Computed values

PBEsol+DMFT predicts that the neutral Al vacancy (next to 10 Al and 2 Cr) in CrAl7 [Fm-3m, No. 225] (32 atoms/cell) has a maximum long-time d-shell magnetic moment in the paramagnetic phase of 3.143 Bohr magnetons and a largest instantaneous d-shell moment m_inst of 3.466 Bohr magnetons.